Crystal; Symmetry; Case; Method; Remark; Result; experiment
Hf2Nb3C5; C2/m; Ti substituting for Nb (site 1 of 2), 1 in 9; PBEsol; -; substitution energy -0.46 eV; -
MgRbSb(100) slab; P4/nmm; 12.1 Å film; HSE06; -; electron affinity 2.41 eV; -
double perovskite In2MnNiO6(010) slab; -; 8.0 Å film; PBEsol+U; -; largest spin moment on one atom 3.028 μB; -
TiCo4Cu; F-43m; -; r2SCAN; doubtful; theoretical band gap 0.00 eV; -
Nb2SSe2Sn2Te5; Cm; -; r²SCAN+rVV10; -; theoretical band gap 0.00 eV; -
Fe2Sb3(10-11) slab; R-3c; 5.2 Å film; HSE06; -; "density of states within about 0.2 eV of the Fermi level 0.304 states/eV per atom; spin polarisation near the Fermi level 6.08 %; largest spin moment on one atom 3.016 μB"; -
Ga6RhY2; P-3; neutral V(Y), 27-atom cell; r2SCAN; -; density of states within about 0.4 eV of the Fermi level 0.468 states/eV per atom; -
L10 IrNb; -; Ag(Nb), 1 in 16; HSE06; -; substitution energy 2.02 eV; -
Cd2CuGaS4(010) slab; Cm; 7.8 Å film; r2SCAN; -; electron affinity 3.92 eV; -
Ag2Au4Ca(101) slab; I4/mmm; 12.8 Å film; r2SCAN; -; work function 4.60 eV; -
PtS2; -; isolated sheet; r2SCAN; -; "lattice constant a 3.538 Å; height between the outermost atoms 2.479 Å"; -
CsNaSb; I4/mmm; (100) surface, 10.9 Å film; PBEsol; -; density of states within about 0.2 eV of the Fermi level 0.707 states/eV per atom; -
Ca2Ag3In2; C2/m; (001) surface, 19.6 Å film; PBEsol; -; surface energy 0.99 J/m2; -
SrB2C2; I4/mcm; (100) surface, 10.8 Å film; LAK; -; electron affinity 3.10 eV; -
GeSb2Zr6; P-62m; -; PET-OMAD-S (machine-learned potential); -; volume 21.2 Å³/atom; -
Mg3V2O8; R-3m; (0001) surface, 13.7 Å film; r2SCAN; -; theoretical smallest direct gap 1.534 eV; bulk Mg3V2O8 (Cmce): optical gap = 3.85 eV (fundamental absorption boundary, optical absorption)
HfPdPtSc; F-43m; neutral Pt(Hf), 32-atom cell; PBEsol; -; density of states within about 0.4 eV of the Fermi level 0.650 states/eV per atom; -
TiMo2Al; F-43m; (110) surface, 4.4 Å film; r2SCAN; -; density of states within about 0.2 eV of the Fermi level 1.015 states/eV per atom; -
Ca2Pd2In; C2/c; -; PET-OMAD-S (machine-learned potential); -; volume 22.3 Å³/atom; -
Pb3Se2Te; P2/m; (110) surface, 11.4 Å film; mBEEF; -; ionization potential 4.95 eV; -
CsK2O2Rh; I4/mmm; -; r2SCAN; -; largest spin moment on one atom 1.180 μB; -
As2Ga4PSb; P-42m; neutral As(Sb), 32-atom cell; HSE06; -; "theoretical widest gap near the Fermi level 0.961 eV; theoretical gap between filled and empty levels 0.961 eV"; -
C2SiZr4; Cmcm; Cl(C), 1 in 8; r2SCAN; -; "lattice constant a 3.497 Å; lattice constant b 11.25 Å; lattice constant c 11.77 Å; mean distance from the doped site to its 6 nearest neighbours 2.536 Å; change in volume per atom 2.101 %"; -
MgIr2Zn6; -; (11-20) film, about 7 Å thick ({10-10} on the underlying hexagonal axes), with Cd for the outermost Zn; HSE06; -; work function 4.05 eV; -
Al6MoTi; P4/mmm; Ge(Al) (next to 8 Al and 4 Ti), 1 in 24; SevenNet-l3i5 (machine-learned potential); -; substitution energy 0.27 eV; -
eta-N2Ti3(11-20) slab; -; 8.9 Å film; rMS-RPBEl; doubtful: it includes the strain energy of another functional's geometry; surface energy 2.66 J/m2; -
MgScHfFe; P4mm; -; PET-OMat-S (machine-learned potential); without LO-TO splitting; highest zone-center phonon 231 cm-1; -
MgCdZn2O4; Pmm2; neutral Mg vacancy, 32-atom cell, from the pure elements; PBEsol; -; formation energy 8.12 eV; -
AgAuPtZn; P4mm; Fe(Pt), 1 in 8; PBEsol+DMFT; -; "largest lasting moment of a d shell in the paramagnet 2.734 μB; largest instantaneous moment of a d shell 2.842 μB"; -
Mg14InBi; P4/mmm; neutral Mg vacancy (site 1 of 5), 32-atom cell, from the pure elements; r2SCAN; -; formation energy 0.78 eV; -
Cd2Zn4S5Se; Cm; neutral Cd vacancy (next to 2 S and 2 Se), 36-atom cell, from the pure elements; r²SCAN+D4+SOC; doubtful: it includes the strain energy of another functional's geometry; formation energy 3.53 eV; -
CoMnSb; Fm-3m; Si(Sb) (site 1 of 2), 1 in 8; HSE06; -; "density of states within about 0.4 eV of the Fermi level 0.324 states/eV per atom; spin polarisation near the Fermi level 9.74 %; net spin moment of the cell 39.03 μB; largest spin moment on one atom 3.926 μB"; -